First-principles data

Crystal & Symmetry & Case & Method & Density of states N(E) averaged over approximately E$_{F}$ ± 0.2 eV [states/eV per atom] \\
\hline
LaNiGe$_{2}$ & Cmcm, no. 63 & (001) face, film thickness 6.3 Å & PBEsol & 0.858 \\
Ti$_{5}$Pd$_{3}$ & P4/mmm, no. 123 & (110) face, film thickness 4.1 Å & PBEsol & 1.584 \\